Computed values

Ta4Al2CN (P-3m1), substitutional O impurity at the N site, substituted fraction x = 1/4 by WC => DOS within ~0.4 eV of EF 0.356 states/eV per atom
NbO (niobium monoxide) (Pm-3m), substitutional Li impurity at the Nb site, 16.7% Li substitution by sX-LDA => DOS within ~0.4 eV of EF 0.320 states/eV per atom
Ta6W5Al (Immm) by HSE => DOS within ~0.4 eV of EF 0.581 states/eV per atom
Zr3PdZn2 (P4/mmm), neutral vacant Pd site, 24 atoms per supercell by optB88-vdW => DOS within ~0.4 eV of EF 0.841 states/eV per atom
TiPt4Pd3Si8 (Pm), Co substituting for Pt (site 3 of 4), 1 in 8 by GGA-PBEsol => DOS within ~0.4 eV of EF 0.395 states/eV per atom
CuAl3 (P-3m1), substitutional In impurity at the Al site (site 5 of 7), 8.33% In substitution by GGA-PBEsol => DOS within ~0.4 eV of EF 0.364 states/eV per atom
LaPd4Zn (Cmmm), neutral Zn vacancy, 36-atom cell by r²SCAN => DOS within ~0.4 eV of EF 0.374 states/eV per atom
Ti6Cu5Al (P4mm) by r²SCAN => DOS within ~0.4 eV of EF 0.525 states/eV per atom
Zr2VCoCu2 (C2/m) by AM05 => DOS within ~0.4 eV of EF 1.074 states/eV per atom, enthalpy of mixing ΔH_mix from the R-3m end members Zr2VCo3 and Zr2VCu3 18.70 meV atom⁻¹
LaZn4 (Cmcm), neutral vacant Zn site (site 3 of 3), 30 atoms per supercell by GGA-PBEsol => DOS within ~0.4 eV of EF 0.650 states/eV per atom
Cd4SnS3Te2 (Cm) by r²SCAN => DOS within ~0.4 eV of EF 0.154 states/eV per atom
MnCo4Ga3 (Pmmm), neutral vacant Ga site (8-fold site), 32 atoms per supercell by GGA-PBEsol => DOS within ~0.4 eV of EF 0.739 states/eV per atom, electron spin polarization in an energy window around EF 24.42 %, total spin moment ms of the cell 16.34 μB, largest on-site spin moment 2.817 μB
Co2AlSi2 (P-3m1), substitutional Ir impurity at the Al site, substituted fraction x = 1/6 by r²SCAN+SOC => DOS within ~0.4 eV of EF 0.439 states/eV per atom
Ca2Ni (P-1) by HSE => DOS within ~0.4 eV of EF 0.558 states/eV per atom
VCu8 (I4/mmm) by GGA-PBEsol (remark: not the ground state) => DOS within ~0.4 eV of EF 0.695 states/eV per atom, electron spin polarization in an energy window around EF 25.71 %, largest on-site spin moment 1.678 μB
RuSn2 (I4/mcm) by SOGGA => DOS within ~0.4 eV of EF 0.677 states/eV per atom
SrFeGa4 (Pmma) by r²SCAN => DOS within ~0.4 eV of EF 0.401 states/eV per atom, electron spin polarization in an energy window around EF -34.67 %, largest on-site spin moment 1.920 μB
SnPtS2Te2 (P3m1), Ga substituting for Sn, 11.1% Ga by r²SCAN-L => DOS within ~0.4 eV of EF 0.223 states/eV per atom
CoPt3Ni4 (Cm), Al substituting for Pt (site 3 of 3), 1 in 12 by r²SCAN => DOS within ~0.4 eV of EF 0.924 states/eV per atom, electron spin polarization in an energy window around EF -64.69 %, total spin moment ms of the cell 23.28 μB, largest on-site spin moment 2.125 μB
VCo3 (Pm-3m), substitutional Pd impurity at the vanadium site, substituted fraction x = 1/8 by r²SCAN+rVV10 => DOS within ~0.4 eV of EF 1.044 states/eV per atom
CaMgNiGe2 (I-4m2), substitutional Sr impurity at the Ca site, substituted fraction x = 1/5 by GGA-PBEsol => DOS within ~0.4 eV of EF 0.495 states/eV per atom
MgSc2In (Cmcm), neutral Sc-on-In antisite, 32-atom cell by SG4 => DOS within ~0.4 eV of EF 0.970 states/eV per atom
Nb2PtGa3 (P63/mmc), neutral vacant Pt site, 36 atoms per supercell by r²SCAN+rVV10 => DOS within ~0.4 eV of EF 0.380 states/eV per atom
Sr4SbP2 (I-42d), neutral interstitial Xe atom, 28 atoms per supercell by rMS-RPBEl (remark: doubtful: the cells may differ in a second way, such as a distortion that only some of them made, so their differences needn't come from the stated change) => DOS within ~0.4 eV of EF 0.013 states/eV per atom